{"compound": "TaC (100) (Fm3̄m)/Sc₄C₃ (100) (I4̄3d)", "method": "r2SCAN+rVV10", "minimum interfacial distance [Å]": 1.98}
{"compound": "P63mc CdS(10-10) on P63/mmc Sc2O2S(0001)", "method": "r2SCAN+rVV10 with HSE06 band edges", "valence band offset ΔE_v (positive if lower in Sc₂O₂S) [eV]": -0.117, "conduction band offset ΔE_c (positive if lower in Sc₂O₂S) [eV]": -1.17}
{"compound": "monolayer BiOCl on ZrN(100)", "method": "r2SCAN+rVV10", "unrelaxed separation energy per unit area [J m-2]": 0.948, "sheet-to-surface distance [Å]": 2.77, "contact work function [eV]": 2.16, "shift of the vacuum level caused by the 2D overlayer [eV]": 1.77}
{"compound": "Immm Ti3B4(001) on R-3m RbLaO2(10-14), fit 2", "method": "r2SCAN+rVV10", "remark": "this method failed a lab check: work of separation", "ideal work of separation (W_sep) [J m-2]": 0.912}
{"compound": "Co (0001) (P6₃/mmc) contact to SrAgP (0001) (P6₃/mmc)", "method": "r2SCAN+rVV10 with HSE06 band edges", "remark": "this method failed a lab check: a barrier's change between two metals on one substrate", "φ_Bn [eV]": 0.832, "φ_Bp [eV]": 0.111}
{"compound": "P42/mnm TiO2(101) on R3m MoS2(0001)", "method": "r2SCAN+rVV10", "ideal work of separation (W_sep) [J m-2]": 0.374, "minimum interfacial distance [Å]": 2.95, "interface dipole potential [eV]": 0.0942}
{"compound": "1L HfSe₂ supported on Al (100)", "method": "r2SCAN+rVV10 with HSE06 band edges", "remark": "this method failed a lab check: a barrier's change between two contacts, against spectra", "φ_Bn [eV]": 0.272, "φ_Bp [eV]": 0.864}
{"compound": "MoSe₂ (0001) (P6₃/mmc)/GaN (110) (F4̄3m), lattice match 3", "method": "r2SCAN+rVV10", "ideal work of separation (W_sep) [J m-2]": 0.392, "minimum interfacial distance [Å]": 3.11, "interface dipole potential [eV]": -0.252}
{"compound": "2L-CuC₃NH₄I", "method": "r2SCAN+rVV10", "work of adhesion (W_ad) [J m-2]": 0.223, "shear-mode force constant per unit area [GPa/nm]": 15.3, "vertical gap between the layers' outermost atomic centres [Å]": 1.54}
{"compound": "PtSe2 on PtSSe", "method": "r2SCAN+rVV10 with HSE06 band edges", "remark": "this method failed a lab check: barrier for holes", "valence band offset ΔE_v (positive if lower in PtSe₂) [eV]": -0.164}
{"compound": "P63mc ZnS(0001)A [4H polytype] on P63mc MgTe(10-10)", "method": "r2SCAN+rVV10 with HSE06 band edges", "valence band offset ΔE_v (positive if lower in MgTe) [eV]": -0.667, "conduction band offset ΔE_c (positive if lower in MgTe) [eV]": -0.338}
{"compound": "NaCl (001) (rock salt type) covered by Zr (0001)", "method": "r2SCAN+rVV10", "separation between the metal and substrate slabs [Å]": 3.09}
{"compound": "Nb₂O₅ (100) (C2/c)/InSbS₃ (001) (Pnma) stack", "method": "r2SCAN+rVV10 with HSE06 band edges", "valence band offset ΔE_v (positive if lower in InSbS₃) [eV]": -1.95, "conduction band offset ΔE_c (positive if lower in InSbS₃) [eV]": 0.00740}
{"compound": "Im-3m Ta(110) on Fd-3m Ge(100), fit 3", "method": "r2SCAN+rVV10", "minimum interfacial distance [Å]": 2.59, "interface dipole potential [eV]": 0.508}
{"compound": "BeCdS₂", "space_group": "Pna2₁", "method": "r2SCAN meta-GGA", "theoretical density [g/cc]": 4.03, "energy relative to competing phases [meV/atom]": 31, "atomization energy per atom [eV atom⁻¹]": 3.68}
{"compound": "LaAlO₃ (101̄4) (R3̄c)/NaCl (110) (Fm3̄m), lattice match 2", "method": "r2SCAN+rVV10", "ideal work of separation (W_sep) [J m-2]": 1.03, "minimum interfacial distance [Å]": 2.30, "interface dipole potential [eV]": -0.0509}
{"compound": "GaAs (110) (F4̄3m)/Si₃N₄ (101̄0) (P6₃/m), lattice match 2", "method": "r2SCAN+rVV10", "ideal work of separation (W_sep) [J m-2]": 1.62, "minimum interfacial distance [Å]": 1.92, "interface dipole potential [eV]": -1.29}
{"compound": "Na (100) (Im3̄m)/TiAlN₂ (001) (P4/mmm) [rock salt (100)]", "method": "r2SCAN+rVV10", "ideal work of separation (W_sep) [J m-2]": 0.577, "minimum interfacial distance [Å]": 2.69, "contact potential difference Φ(Na) − Φ(TiAlN₂) [eV]": 1.01}
{"compound": "Cmcm ScGe2(010) on P6/mmm AlB2(10-12)", "method": "r2SCAN+rVV10", "ideal work of separation (W_sep) [J m-2]": 2.26, "minimum interfacial distance [Å]": 2.20, "contact potential difference Φ(ScGe₂) − Φ(AlB₂) [eV]": 1.21}
{"compound": "P63/mcm Ta5N6(0001) on F-43m AlSb(111)B", "method": "r2SCAN+rVV10", "remark": "this method failed a lab check: work of separation", "ideal work of separation (W_sep) [J m-2]": 2.17}
{"compound": "Pmmn CuTe(001) on P-3m1 La2O3(0001)", "method": "r2SCAN+rVV10", "remark": "this method failed a lab check: work of separation", "ideal work of separation (W_sep) [J m-2]": 0.327}
{"compound": "Al (111) (Fm3̄m)/V₂AlC (0001) (P6₃/mmc)", "method": "r2SCAN+rVV10", "ideal work of separation (W_sep) [J m-2]": 4.85, "minimum interfacial distance [Å]": 2.70, "contact potential difference Φ(Al) − Φ(V₂AlC) [eV]": -0.694}
{"compound": "I4/mmm Pt2Si(112) on Cmcm Al2TiO5(010), fit 3", "method": "r2SCAN+rVV10", "remark": "this method failed a lab check: work of separation", "ideal work of separation (W_sep) [J m-2]": 1.02}
{"compound": "LaNi₂ (100) (Fd3̄m)/Cu₂WS₄ (001) (I4̄2m)", "method": "r2SCAN+rVV10", "remark": "this method failed a lab check: work of separation", "ideal work of separation (W_sep) [J m-2]": 1.78}